Computed values

Compound; Symmetry; Case; Method; Result
FePd₆Au₅; Cmmm; (010) surface, 6.0 Å thick film; r2SCAN; surface energy σ 1.34 J/m²
CsV₂S₂O; P4/mmm; -; r2SCAN; "density of states within about 0.4 eV of the Fermi energy 0.301 states/eV per atom; maximum spin magnetic moment on a single atom 1.735 μB"